First-principles data

Task: estimate the HSE06+BSE result for HSY (P-6m2, no. 187) (+1.6% biaxial strain in the (11-20) plane, other dimensions held).
Answer: refractive index at λ = 589 nm from the Bethe–Salpeter equation 2.996

Task: estimate the r2SCAN meta-GGA result for CaIn2Mg (Fm-3m, no. 225).
Answer: lowest optical phonon frequency at Γ (imaginary shown as negative) 78.32 cm-1

Task: estimate the SCAN result for Br4Cu2KLi (I222, no. 23).
Answer: formation enthalpy -1.18 eV atom⁻¹

Task: estimate the GGA-PBEsol result for Cd4Co (I4/m) (+2.25% biaxial strain in the (001) plane, other dimensions held).
Answer: electronic density of states near the Fermi level (within about 0.2 eV) 0.493 states/eV per atom, strain energy 6.463 meV/atom and ⟨σ_∥⟩ (tension positive) 2.165 GPa

Q: What does HISS give for MgScSnZn (F-43m, no. 216)?
A: The lowest optical phonon frequency at Γ (imaginary shown as negative) is 119.6 cm-1.

Q: What does DFT-LDA give for CsRbSiH6 (F-43m)?
A: The hole conductivity effective mass (directional harmonic mean) is 1.371 mₑ, the isotropic shear modulus μ (Hill approximation) is 10.97 GPa, the VRH Young's modulus is 28.47 GPa, the highest Gamma-point phonon wavenumber of the calculated cell is 1747 cm-1, the mixing energy relative to Cs2SiH6 and Rb2SiH6 in the Fm-3m structure is 5.246 meV/atom and the isotropic Poisson ratio (VRH) is 0.297.

Q: What does GGA-PBEsol give for CsRbIn2Cl6 (Cm)?
A: The volume is 36.4 Å³/atom.

Task: estimate the BEEF-vdW result for aluminum tantalate (C2/m, no. 12) (on the lattice of GaTaO4).
Answer: theoretical lowest direct band-gap energy E_dir 4.351 eV